Within r2SCAN+D3(BJ), a nanosheet of BiBr4Te2 (P-1) (1-layer) is found to have a theoretical E_gap of 0.99 eV.